KBeSb in P63/mmc
functional: DFT (r2SCAN)
net magnetic moment μ: 0.00 μB per atom

Ti5S8 in C2/m
functional: DFT (r2SCAN)
net magnetic moment μ: 0.00 μB per atom